Simulation summary

Crystal, Symmetry, Method, Result, experiment
rock salt lead selenide, -, DFT-PBEsol, lattice constant a 6.102 Å; density 8.364 g/cm³; mean distance to the nearest neighbour 3.051 Å; mean distance from Se to its 6 nearest neighbours 3.051 Å, "a = 6.15 Å (NaCl type), density = 8.15 g/cm³ (cubic)"
Fe-Co-Al compound Fe2CoAl4, I4/mmm, DFT-r2SCAN, lattice constant a 5.619 Å; lattice constant c 5.669 Å; density 5.168 g/cm³; mean distance to the nearest neighbour 2.440 Å; mean distance from Al to its 6 nearest neighbours 2.440 Å, -
Cr-Ir compound CrIr, Pmma, DFT-PBEsol, lattice constant a 4.171 Å; lattice constant b 2.659 Å; lattice constant c 4.566 Å; density 16.02 g/cm³; mean distance to the nearest neighbour 2.563 Å; mean distance from Cr to its 12 nearest neighbours 2.608 Å, -
PrSCl, P4/nmm, DFT-PBEsol, lattice constant a 4.172 Å; lattice constant c 7.439 Å; density 5.346 g/cm³; mean distance to the nearest neighbour 2.809 Å; mean distance from Pr to its 9 nearest neighbours 2.937 Å, -